Computed values

Task: estimate the DFT-r2SCAN result for LaCu3P2 (C2/m).
Answer: ρλ product along the least favorable axis 132 ×10⁻¹⁶ Ω m²

Task: estimate the DFT-r2SCAN result for CrRh3Ga2 (Cmmm, #65).
Answer: ρλ product along the least favorable axis 24.2 ×10⁻¹⁶ Ω m²

Q: What does DFT-r2SCAN give for LaRh6Ge3As (P-6m2, #187)?
A: The ρλ product along the least favorable axis is 24.7 ×10⁻¹⁶ Ω m².

Q: What does DFT-r2SCAN give for MgRh2B2 (Fddd, #70)?
A: The ρλ product along the least favorable axis is 208 ×10⁻¹⁶ Ω m².

Q: What does DFT-r2SCAN give for Ba2RhPtGa6 (R-3m, #166)?
A: The ρλ product along the least favorable axis is 34.1 ×10⁻¹⁶ Ω m².

Task: estimate the r2SCAN+rVV10 result for La3CSb (P63/mmc).
Answer: ρλ product along the least favorable axis 29.4 ×10⁻¹⁶ Ω m² and transport spin polarisation -3 %

Q: What does DFT-r2SCAN give for HfRhAu2 (Pmmn, #59)?
A: The ρλ product along the least favorable axis is 21.3 ×10⁻¹⁶ Ω m².

Task: estimate the DFT-r2SCAN result for Cr4N (I4_1md, #109).
Answer: ρλ product along the least favorable axis 39.3 ×10⁻¹⁶ Ω m²